Computed values

Mo(Be) Σ3 (111)/[1-10] symmetric tilt grain boundary, bcc Mo host with Be at the boundary, one solute atom per 0.69 nm² / RPBE (remark: the same calculation in r2SCAN missed its lab check) / segregation energy from a substitutional site in bulk Mo (negative if bound) (most stable site): -1.20 eV